First-principles data

Task: estimate the PBE0-D3(BJ)//ωB97X-D3(BJ) result for the product complex of the gas-phase ligand exchange TiF4 + In(CH3)3 → Ti(CH3)F3 + In(CH3)2F (singlet) (remark: not checked against measurements).
Answer: enthalpy relative to the separated reactants at 298 K -51.5 kJ mol⁻¹

Task: estimate the PBE0-D3(BJ)//ωB97X-D3(BJ) result for the exit-channel complex of the protolysis GaF₃(g) + HBr(g) → GaBrF₂(g) + HF(g) (singlet spin state) (remark: not checked against measurements).
Answer: enthalpy relative to the separated reactants at 298 K -96.5 kJ mol⁻¹

Q: What does PW6B95-D3(BJ)//ωB97X-D3(BJ) give for the pre-reaction complex of the gas-phase abstraction Sb(N(CH₃)₂)3 + OH → Sb(CH₃NCH₂)(N(CH₃)₂)2 + H₂O (spin multiplicity 2) (remark: not checked against measurements)?
A: The enthalpy relative to the separated reactants at 298 K is -154.2 kJ mol⁻¹.

Task: estimate the PBE0-D3(BJ)//ωB97X-D3(BJ) result for the entrance-channel complex of the protolysis HfCl₄(g) + (CH₃)₃CNH₂(g) → Hf((CH₃)₃CNH)Cl₃(g) + HCl(g) (singlet spin state) (remark: not checked against measurements).
Answer: enthalpy relative to the separated reactants at 298 K -98.8 kJ mol⁻¹

Q: What does PW6B95-D3(BJ)//ωB97X-D3(BJ) give for the exit-channel complex of the protolysis Si(OCH₃)₄(g) + N₂H₄(g) → Si(NHNH₂)(OCH₃)₃(g) + CH₃OH(g) (singlet spin state) (remark: not checked against measurements)?
A: The enthalpy relative to the separated reactants at 298 K is 22.9 kJ mol⁻¹.

Q: What does PBE0-D3(BJ)//ωB97X-D3(BJ) give for the initial complex of SnH₃Cl with BH₃ on the gas-phase ligand-exchange pathway to SnH₄ + BH₂Cl (singlet spin state) (remark: not checked against measurements)?
A: The enthalpy relative to the separated reactants at 298 K is -77.2 kJ mol⁻¹.

Q: What does ωB97M-V//ωB97X-D3(BJ) give for the initial complex of AlH(CH₃)Cl with AlH₃ on the gas-phase ligand-exchange pathway to AlH₂Cl + AlH₂(CH₃) (singlet spin state) (remark: not checked against measurements)?
A: The enthalpy relative to the separated reactants at 298 K is -127.9 kJ mol⁻¹.

Q: What does r2SCAN-D4//ωB97X-D3(BJ) give for the reactant complex of the gas-phase ligand exchange Rh(hfac)(CO)2 + BH3 → RhH(CO)2 + BH2OC(CF3)(CHC(CF3)(O)) (singlet; hfac: hexafluoroacetylacetonate) (remark: not checked against measurements)?
A: The enthalpy relative to the separated reactants at 298 K is -49.7 kJ mol⁻¹.

Q: What does ωB97M-V//ωB97X-D3(BJ) give for an intermediate of the gas-phase insertion RhCl3 + GeH2 → Rh(GeH2Cl)Cl2 (singlet, with both the old and the new bonds) (remark: not checked against measurements; a ground state's spin is unsure)?
A: The enthalpy relative to the separated reactants at 298 K is -319.1 kJ mol⁻¹.

Q: What does r2SCAN-D4//ωB97X-D3(BJ) give for an intermediate of the gas-phase oxidative addition Rh(hfac)(CO) + HCl → RhH(hfac)Cl(CO) (singlet, with both the old and the new bonds; hfac: hexafluoroacetylacetonate) (remark: not checked against measurements)?
A: The enthalpy relative to the separated reactants at 298 K is -94.0 kJ mol⁻¹.

Q: What does PBE0-D3(BJ)//ωB97X-D3(BJ) give for the product complex of the gas-phase ligand exchange Cu(P(CH3)3)(acac) + AlCl3 → Cu(P(CH3)3)Cl + Al(acac)Cl2 (singlet; acac: acetylacetonate) (remark: not checked against measurements)?
A: The enthalpy relative to the separated reactants at 298 K is -233.0 kJ mol⁻¹.